First-principles data

Calculations on MgTiF6 [R-3] with r2SCAN meta-GGA yield a cell volume per atom of 13.2 Å^3/atom.
Calculations on monoclinic sodium metathioantimonite with r2SCAN+rVV10 yield a magnetization M of 0.00 μB per atom.
With r2SCAN meta-GGA, we obtain for Ca2CuIn3 [Cm] a density of 5.48 g/cm³, a decomposition energy (negative if stable) of 38 meV/atom, a cohesive energy of 3.00 eV atom⁻¹ and a density of states at the Fermi level of 0.41 per eV per atom.
With r2SCAN meta-GGA, we obtain for La2PtZn [P21/m] a B0 of 60 GPa.
With r2SCAN+U, we obtain for chromium oxytrifluoride (CrOF3) [P41] a ΔEf of -2.27 eV atom⁻¹.
Calculations on the (01-15) face of ZnInAsTe [R3m] with r2SCAN+rVV10 (remark: may be polar) yield a surface formation energy of 0.75 J/m².
Calculations on the (101) face of HoNiGe [Pnma] (spin-unpolarized) with r2SCAN meta-GGA yield a WF of 3.08 eV.
With r2SCAN meta-GGA, we obtain for the (013) face of FeCoSi [Pnma] a WF of 4.80 eV.
With r2SCAN meta-GGA, we obtain for Mn5Co3 [Cmmm] an energy released on N2 uptake of 2.01 eV per molecule and a first-step gravimetric N2 capacity of 7.2 %.
Calculations on ordered W0.5Mo0.5 [Fd-3m] with PBEsol+DMFT at 600 K with a fixed double counting yield a magnetic-ion contribution to the states at the poorer edge of the DMFT gap (0 if there is no gap or a wide band sets it) of 0.00 %.
With r2SCAN meta-GGA, we obtain for CuGaSeS [Cc] a B0 of 77 GPa.
Calculations on CsS4 [Pbcm] with r2SCAN+rVV10 yield a magnetization M of 0.00 μB per atom.
Calculations on Cu5V2O10 [P-1] (double counting: following, bands: r2scan, kelvin: 600) with r2SCAN+DMFT at 600 K, paramagnetic yield a largest long-lived local moment along one axis in paramagnetic DMFT of 0.90 Bohr magnetons.
Calculations on the (110) face of mercury thiochromite (HgCr2S4) [Fd-3m] with r2SCAN meta-GGA (remark: may be polar) yield a surface formation energy of 0.87 J/m².
With r2SCAN meta-GGA, we obtain for Y3NiGaS7 [P63] a maximum local magnetic moment of 1.37 Bohr magnetons, a saturation magnetization of 0.00 T and a FM stabilisation energy against the most favourable competing order of -32 meV per magnetic atom.
With r2SCAN+rVV10, we obtain for LaNiSn3 [I4mm] a density of 7.73 g/cm³, a decomposition energy (negative if stable) of 58 meV/atom, a cohesive energy of 4.43 eV atom⁻¹ and a density of states at the Fermi level of 0.26 per eV per atom.